Computed values

[ωB97X-D3(BJ)] the transition state of the gas-phase abstraction Ru(EtCp)(dmpd) + H → Ru(cyclo[C(CH2CH2)CHCHCHCH])(dmpd) + H2, doublet path; dmpd: 2,4-dimethylpentadienyl: length of the breaking C–H bond = 1.39 angstrom, Mayer bond order of the breaking C–H bond = 0.44, H···H distance (forming bond) = 0.93 angstrom, MBO of the forming H–H bond = 0.55
[ωB97M-V//ωB97X-D3(BJ)] gaseous AsPhCl, name: chloro(phenyl)arsenic (remark: not checked against measurements): AEA = 1.63 eV